Calculated properties

r2SCAN+SOC predicts that the neutral Ga vacancy (Vac(Ga)) in cubic V6RhGa (space group Pm-3, No. 200) (32 atoms per supercell, pure elements as reference) has a defect formation energy of 4.01 eV.
r²SCAN gives In8P6AsSb (space group Pm) a cell parameter a of 7.364 Å, a lattice parameter b of 4.251 Å and a unit-cell parameter c of 14.11 Å.
HSE06 gives a film, in (001) orientation, of Ti2Co (around 10 Å thick, {100} surface in the parent cubic setting, substitutional Nb on the outermost Ti sites) (remark: doubtful) a work function φ of 4.02 eV.
r²SCAN predicts that a neutral Co antisite on the Ru site (CoRu) in tetragonal Ru4Ir4Co (space group I4/mmm, No. 139) (periodic cell with 27 atoms) has an average outward displacement of the defect's nearest neighbors of -0.005 Å and a maximum displacement of a host atom from its unrelaxed position of 0.019 Å.
r2SCAN+D3(BJ)+SOC predicts that orthorhombic HgP2 (space group Pna21, No. 33) (remark: doubtful: it includes the strain energy of another functional's geometry) has a formation energy per atom of -0.03 eV/atom.
PBEsol gives S substituting for N (SN) in antiperovskite Sr3NBi (substitution level 1/7) an energy of substitution of -1.76 eV.
r²SCAN predicts that orthorhombic Zr3Rh2PdAlIn2 (space group Amm2, No. 38) has a formation energy per atom of -0.81 eV/atom.
PET-OMat-S (machine-learned potential) predicts that a neutral Ga antisite on the B site (GaB) in rhombohedral GaBSb2 (space group R3m, No. 160) (28 atoms per supercell, pure elements as reference) has a defect formation energy of -1.62 eV.